{"formula": "PdTa2S3Te2Se", "case": "sheet", "xc": "MACE-MPA-0 (machine-learned potential)", "enthalpy of mixing from the two-dimensional end members PdTa2S3Se3 and PdTa2S3Te3 of the same structure type [meV atom⁻¹]": -5.907}